r2SCAN predicts that VAu4 (#12) has a shortest Au–neighbor distance in the first coordination shell of 2.824 Å and a longest Au–X distance (X = first-shell neighbor) of 3.021 Å.